Calculated properties

PBEsol on rescaled r2SCAN geometries run on ruthenium aluminide [Pm-3m], free-standing 2.95 nm thick (110) film, 14 ML thick (remark: functionals differ widely on its moments) finished: largest local magnetic moment on any atom = 0.00 μB
RPBE on rescaled r2SCAN geometries run on Rh [Fm-3m], free-standing 0.81 nm diameter [110] nanowire, 10 atoms per repeat (remark: functionals differ widely on its moments) finished: largest local magnetic moment on any atom = 0.87 μB, algebraically smallest magnetic moment on any atom (largest moment defined as positive) = 0.54 μB, net magnetic moment per 10-atom cell (sum of atomic moments) = 6.70 μB